First-principles data

first transition state in the aqueous cleavage of the Hf-O bond of Hf(OH)3-OHf(OH)3 (a cluster model of HfO2) by NH2OH (by its O), 3 further explicit waters, etchant at 1 mol/L, a path on which the metal first binds the new group; at this point: Hf-O forms by ωB97M-V/SMD//B3LYP-D4 => Wiberg bond index of the Hf–O bond to the leaving group 0.50, intrinsic atomic orbital partial charge on the central hafnium atom 1.79 e, net atomic charge of the leaving O from IAO population analysis -0.82 e, Hf-O WBO (bond being formed) 0.06
fourth transition state in the aqueous cleavage of the Hf-O bond of Hf(OH)2F-OHf(OH)3 (a cluster model of HfO2) by H2O2 (keeping its O-O bond), 3 further explicit waters, etchant at 1 mol/L, a path on which the metal first binds the new group; at this point: Hf-O breaks by ωB97M-V/SMD//B3LYP-D4 => Wiberg bond index of the Hf–O bond to the leaving group 0.06, intrinsic atomic orbital partial charge on the central hafnium atom 1.76 e, net atomic charge of the leaving O from IAO population analysis -0.83 e
the first intermediate in the aqueous cleavage of the Hf-O bond of HfF3-OHf(OH)3 (a cluster model of HfO2) by H3PO4, 3 further explicit waters, etchant at 1 mol/L, a path on which the metal first binds the new group; at this point: with the bond whole and a new group other than water on the metal by ωB97M-V/SMD//B3LYP-D4 => Wiberg bond index of the Hf–O bond to the leaving group 0.75, intrinsic atomic orbital partial charge on the central hafnium atom 1.80 e, net atomic charge of the leaving O from IAO population analysis -0.84 e
the third transition state in the aqueous cleavage of the Hf-O bond of Hf(OH)3-OHf(OH)3 (a cluster model of HfO2) by HF2⁻, 6 further explicit waters, etchant at 1 mol/L, a path on which the metal first binds the new group; at this point: Hf-O breaks by ωB97M-V/SMD//B3LYP-D4 => Wiberg bond index of the Hf–O bond to the leaving group 0.09, intrinsic atomic orbital partial charge on the central hafnium atom 1.79 e, net atomic charge of the leaving O from IAO population analysis -0.84 e